Calculated properties

Compound, Symmetry, System, Functional, Remark, Result
Al3Ru2Ca, "P4/mmm, tetragonal", -, HSE, -, C33 153.0 GPa; C44 79.39 GPa; Poisson's ratio (Hill) 0.208; longitudinal acoustic velocity (polycrystalline average) 6.379 km s⁻¹; vt (polycrystal) 3.875 km s⁻¹; Debye temperature from elastic constants 502.3 K
CuTaGe2, "P4/mmm, tetragonal", -, LDA+SOC, -, density of states within about 0.2 eV of the Fermi energy 0.520 states/eV per atom; Fermi-surface average of vF 5.352 10⁵ m/s
ordered Ba2AsBr0.5I0.5, "R-3m, rhombohedral", -, mBEEF, -, atomic volume 41.4 A^3/atom
TlCdFI2, P21/m, on the lattice of TlCdFBr2, r2SCAN+rVV10, without LO-TO splitting, highest-frequency Γ mode without LO–TO splitting 342 cm-1